DFT results

1. C4H12F4O2Se2Sn2 [P-1], +2.4% uniaxial strain along [100]: rVV10 calculated smallest direct gap 3.689 eV
2. HP2-silicon disulfide [P2_1/c]: M11 calculated band gap 8.46 eV
3. HgPbSe2 (mercury lead selenide) [P-4m2], on the lattice of HgPbS2: HSE06 calculated band gap 0.62 eV
4. Mo2Re2S3Te5 [P3m1], at 2 GPa: r²SCAN+rVV10 volume 21.5 Å³ per atom
5. TiCr2AlC2 [P63/mmc]: PET-OMat-S (machine-learned potential) bulk modulus 156 GPa
6. AuBiTe [C2/c], +0.8% biaxial strain in the (001) plane: HSE06 calculated smallest direct gap 0.834 eV, energy relative to the unstrained cell 0.680 meV/atom, mean in-plane stress, positive in tension 0.506 GPa
7. V5W3Pd4 [Imm2]: GGA-PBEsol bulk modulus 231 GPa
8. Cu-Cd compound Cu7Cd [Fm-3m], -0.75% uniaxial strain along [001]: r²SCAN density 9.205 g/cm³, mean distance to the nearest neighbour 2.605 Å, shortest distance from Cd to its first shell of neighbours 2.605 Å, longest distance from Cd to its first shell of neighbours 2.619 Å, mean transverse strain 0.324 %
9. In3Ag2Co2Sb3 (indium silver cobalt antimonide) [P3m1]: r²SCAN bulk modulus 75 GPa
10. Fe-Rh-In compound FeRh2In [P4/mmm], spins parallel: MS0 calculated band gap 0.00 eV
11. Nb4GaTe8 [F-43m]: r²SCAN density 6.830 g/cm³, mean distance to the nearest neighbour 2.693 Å, lattice constant a 11.24 Å, mean distance from the Te site to its first shell of neighbours 2.702 Å
12. MgCdGe (magnesium cadmium germanide) [F-43m], +1.5% uniaxial strain along [111]: MS0 calculated band gap 0.00 eV
13. BaAgAlF6 (barium silver aluminum fluoride) [P312]: HSE06 calculated smallest direct gap 5.115 eV, median energy of the optical transitions 16.57 eV
14. Ag-Cu-In compound Ag12CuIn3 [P4/mmm], -2.4% uniaxial strain along [110]: r²SCAN density of states within about 0.4 eV of the Fermi level 0.300 states/eV per atom, uniaxial stress, positive in tension -2.938 GPa
15. monoclinic WO3 [P21/c], +1.5% shear strain between [010] and [001]: GGA-PBEsol mean electron effective mass 0.38 electron masses [experiment: unstrained WO3 (P21/c): electron mass 0.9 m_e (298 K, approximate value)]
16. Ni-Sn compound NiSn8 [P-62m]: PET-OMat-S (machine-learned potential) volume 26.0 Å³ per atom
17. InAlCl6 (indium aluminum chloride) [C2]: RS-DDH calculated band gap 6.54 eV
18. MnGaGe (manganese gallium germanide) [P4/nmm], +2.4% biaxial strain in the (001) plane: rSCAN (remark: doubtful) energy relative to the unstrained cell -0.325 meV/atom, mean in-plane stress, positive in tension 0.424 GPa
19. Cd2SSe [R-3m], +4.5% shear strain between [1-100] and [11-20]: HSE12s calculated band gap 0.56 eV
20. BaSrO2 (barium strontium oxide) [P4/mmm]: GGA-PBEsol elastic constant C33 154.9 GPa, elastic constant C44 42.19 GPa, Poisson's ratio (Hill average) 0.270, longitudinal speed of sound in a polycrystal 5.069 km/s, transverse speed of sound in a polycrystal 2.846 km/s, elastic Debye temperature 354.1 K
21. In6GaN7 (indium gallium nitride) [R3]: r²SCAN density 6.786 g/cm³, mean distance to the nearest neighbour 2.089 Å, lattice constant a 9.219 Å, lattice constant c 8.543 Å, mean distance from the N site to its 4 nearest neighbours 2.137 Å
22. C6H4Br2O2Te [Pc], on the lattice of C6H4Br2O2Se: r²SCAN+D3(BJ) mean electron effective mass 1.73 electron masses
23. CaAgTeF [P4/nmm]: GGA-PBEsol (remark: doubtful) hole mass (harmonic mean over directions) 0.414 m_e
24. Zr-Pt-Ni compound ZrPt2Ni [I4/mmm]: r²SCAN bulk modulus 220 GPa